Simulation summary

At the ωB97X-D3(BJ) level, gaseous n-Si4H10⁺ (doublet, cation of: tetrasilane) shows a net Hirshfeld charge on each SiH₃ fragment of 0.25 e, a net Hirshfeld charge on each SiH₂ fragment of 0.25 e, a Hirshfeld spin population per SiH₃ group of 0.19 and a Hirshfeld spin population per SiH₂ group of 0.31.